Simulation summary

Formula, Symmetry, System, Theory, Remark, Workfunction [eV]
Rh-Pt compound Rh4Pt5, -, "(110) film, approx. thickness: 12 Å, orientation: {100} (parent cubic basis), substitution: Pd for outermost Pt", DFT (r2SCAN), -, 5.05
Zr-Ir-Cu-Al compound ZrIrCuAl, "F-43m, no. 216", "(110) facet, 4.4 Å thin film", DFT (r2SCAN), -, 3.81
Ti6NO (10-10), "P-31c, no. 163", 8.9 Å thin film, DFT (LDA), -, 2.74
Hf-Pd compound Hf5Pd3, "P4/mmm, no. 123", "(110) facet, 4.6 Å thin film", MVS, -, 3.96
cerium palladium silicide (CePd2Si2), -, "(100) film, thickness of about 8 Å, with substitution of the outermost Ce by La", hybrid DFT (HSE06), doubtful, 3.86
Sc-Ti-Ni compound ScTiNi, "Pnma, no. 62", "(001) facet, 3.7 Å thin film", r²SCAN+rVV10, -, 2.85
Ba-Rh compound Ba3Rh, "Cmcm, no. 63", "(110) facet, 12.2 Å thin film", hybrid DFT (HSE06), -, 2.32
Ti-Co-Cu compound Ti6CoCu5, "Cmm2, no. 35", "(010) facet, 19.4 Å thin film", optPBE-vdW, -, 4.38
tungsten aluminum oxide (WAlO4), "Cmmm, no. 65", "(100) facet, 6.3 Å thin film", DFT (r2SCAN), -, 7.05
gold indium tin antimonide (Au4In2SnSb), "I4/mmm, no. 139", "(100) facet, 5.6 Å thin film", HISS, doubtful, 4.49
CsMo3Te3, -, "(10-10) film, about 9 Å thick, with K for the outermost Cs", HISS, "doubtful: the k-mesh, or the interpolation on it, may be too coarse", 3.57
potassium copper niobium selenide (K2CuNbSe4), "Fddd, no. 70", "(100) facet, 7.1 Å thin film", DFT (r2SCAN), "doubtful: a missing or small moment may come from starting with too little spin, or none", 3.84
Ca-Zn compound CaZn, "Pm-3m, no. 221", "(110) facet, 10.2 Å thin film", DFT-PBEsol, -, 3.11
Pd-Au-Cu compound PdAuCu3, "C2/c, no. 15", "(001) facet, 8.7 Å thin film", DFT-PBEsol, -, 5.06
Ti-Ta-Nb-Ru compound TiTaNbRu3, "P4mm, no. 99", "(110) facet, 6.5 Å thin film", DFT (r2SCAN), -, 4.55
Mg-La-Zn-Sn compound Mg2LaZn2Sn2, -, "(11-20) film, about 9 Å thick, orientation given in the ordered crystal's axes, with indium in place of the outermost magnesium", SOGGA, -, 3.81
Ti2Mo3, R-3m, "(11-20) surface, 11.0 Å film", DFT-PBEsol, -, 4.66
Ni-Cu compound NiCu3, "P4/mmm, no. 123", "(110) facet, 5.3 Å thin film", DFT-PBEsol, -, 4.90
magnesium lanthanum antimonide (Mg8LaSb6), "R-3, no. 148", "(11-20) facet, 8.1 Å thin film", DFT (LDA), -, 4.20
Pt-Ag-Cu compound PtAg2Cu3, "Pmmm, no. 47", "(110) facet, 8.8 Å thin film", rMS-RPBEl, -, 4.64
Ca-Mg-Cu compound CaMg3Cu3, "P63/m, no. 176", "(0001) facet, 8.4 Å thin film", HSE03, -, 3.47
WSeTe, -, "Ga_W center in a sheet, 12.5% Ga-doped", hybrid DFT (HSE06), doubtful, 5.15
ytterbium oxide bromide, "P4/nmm, no. 129", "sheet, thickness 1 layer", rVV10, -, 6.92
CoPtSi2, P21, "(001) surface, 4.7 Å film", DFT (r2SCAN), -, 4.97
Mg-Ni-Al compound MgNi2Al, "Fm-3m, no. 225", "(110) facet, 8.3 Å thin film", hybrid DFT (HSE06), -, 4.35
CaPtZnAl2, I4mm, "(100) surface, 10.3 Å film", DFT-PBEsol, -, 4.05
Pt3Ag2, -, "(0001) film, about 12 Å thick, with Cu for the outermost Pt", hybrid DFT (HSE06), doubtful, 4.36
Sc-Zr-Ru-Ir compound ScZrRuIr, "F-43m, no. 216", "(110) facet, 11.4 Å thin film", DFT-PBEsol, -, 4.22
Ir-In compound Ir2In5, "C2/c, no. 15", "(001) facet, 3.8 Å thin film", DFT (LDA), -, 4.08
Mo-Cu compound MoCu4, "I4/mmm, no. 139", "(110) facet, 3.6 Å thin film", DFT (r2SCAN), -, 4.54
Ti-Au-Zn compound TiAu2Zn2, "Cmcm, no. 63", "(001) facet, 6.5 Å thin film", BEEF-vdW, -, 4.60
lanthanum gallium oxide (La3GaO), "P4/mmm, no. 123", "(110) facet, 5.3 Å thin film", rMS-RPBEl, -, 2.52